{"compound": "Li2BrClF8", "space_group": "P-4", "method": "LDA+SOC", "average electron effective mass [mₑ]": 3.86}
{"compound": "MgMoO4", "space_group": "C2/c", "method": "r²SCAN", "average electron effective mass [mₑ]": 4.38}